We ran DFT-PBEsol on Al₃P₂Sb in I4̄m2, tetragonal (-1% uniaxial strain parallel to [001]) (remark: without LO-TO splitting) and found that its highest Γ-point phonon frequency is 410 cm^-1.
When lithium platinate (Li₂PtO₃) in C2/m, monoclinic (external pressure of 15 GPa) is calculated with DFT-r2SCAN (remark: without LO-TO splitting), the highest Γ-point phonon frequency is 656 cm^-1.
We ran DFT-r2SCAN on Co₂CuTi₃ in P4/mmm, tetragonal (biaxially strained by -3% in the (001) plane) (remark: without LO-TO splitting) and found that its highest Γ-point phonon frequency is 298 cm^-1.
We ran DFT-PBEsol on PtAu in Pmma (remark: without LO-TO splitting) and found that its highest Γ-point phonon frequency is 174 cm^-1.
When Ba3La3AlGa2Si3 in C2 (on the lattice of Ca3La3AlGa2Si3) is calculated with DFT-r2SCAN (remark: without LO-TO splitting), the highest Γ-point phonon frequency is 375 cm^-1.
We ran DFT-PBEsol on ClCs₂H₃Pd in Amm2, orthorhombic (remark: without LO-TO splitting) and found that its highest Γ-point phonon frequency is 2001 cm^-1.
We ran EAM (force field) on Co4Ni in Immm (remark: without LO-TO splitting) and found that its highest Γ-point phonon frequency is 301 cm^-1.
We ran PET-OMat-S (machine-learned potential) on C16 Zr2Ni in I4/mcm (+0.75% uniaxial strain along [110]) (remark: without LO-TO splitting) and found that its highest Γ-point phonon frequency is 205 cm^-1.
When InN₂Sc in Pmn2₁, orthorhombic is calculated with PET-OMAD-S (machine-learned potential) (remark: without LO-TO splitting), the highest Γ-point phonon frequency is 612 cm^-1.
When KBiF4 in P4/mmm is calculated with DFT-PBEsol (remark: without LO-TO splitting), the highest Γ-point phonon frequency is 364 cm^-1.
When InGa2AlN2As2 in Cm is calculated with DFT-PBEsol (remark: without LO-TO splitting), the highest Γ-point phonon frequency is 647 cm^-1.
When OSc₂ in P6₃mc, hexagonal is calculated with DFT-r2SCAN (remark: without LO-TO splitting), the highest Γ-point phonon frequency is 416 cm^-1.
We ran DFT-r2SCAN on Co₂Mo in Cmcm, orthorhombic (external pressure of 20 GPa) (remark: without LO-TO splitting) and found that its highest Γ-point phonon frequency is 333 cm^-1.
We ran DFT-HSE06 on Br₅Cs₂Mo in P4/mmm, tetragonal (remark: not the ground state; without LO-TO splitting) and found that its highest Γ-point phonon frequency is 220 cm^-1.
We ran MACE-MPA-0 (machine-learned potential) on LaCuS2 in Pmma (remark: without LO-TO splitting) and found that its highest Γ-point phonon frequency is 391 cm^-1.
We ran MACE-MPA-0 (machine-learned potential) on Ag₂CdSiTe₄ in I4̄2m, tetragonal (remark: without LO-TO splitting) and found that its highest Γ-point phonon frequency is 303 cm^-1.
We ran DFT-r2SCAN on Ge₄Sn in R3m, rhombohedral (uniaxial ε_[0001] = +1.6%, ε_⊥ = 0) (remark: without LO-TO splitting) and found that its highest Γ-point phonon frequency is 274 cm^-1.
We ran rVV10 on MoS₄Sn in Amm2, orthorhombic (remark: without LO-TO splitting) and found that its highest Γ-point phonon frequency is 362 cm^-1.
When Rb2AuCuSe2 in C2/m is calculated with DFT-r2SCAN (remark: without LO-TO splitting), the highest Γ-point phonon frequency is 309 cm^-1.
When NPdZr₂ in P6₃/mmc, hexagonal is calculated with DFT-PBEsol (remark: without LO-TO splitting), the highest Γ-point phonon frequency is 511 cm^-1.
We ran DFT-PBEsol on AgInSr in Imm2, orthorhombic ((001) in-plane biaxial strain of -2.25%, no out-of-plane cell relaxation) (remark: without LO-TO splitting) and found that its highest Γ-point phonon frequency is 151 cm^-1.
We ran PET-MAD-S 1.6 (machine-learned potential) on Rh in P63/mmc (remark: without LO-TO splitting) and found that its highest Γ-point phonon frequency is 237 cm^-1.
When CrFe₂I₆ in C2/m, monoclinic is calculated with rVV10 (remark: without LO-TO splitting), the highest Γ-point phonon frequency is 223 cm^-1.
We ran DFT-PBEsol on Cd4MgZnSe5Te in Cm (remark: without LO-TO splitting) and found that its highest Γ-point phonon frequency is 290 cm^-1.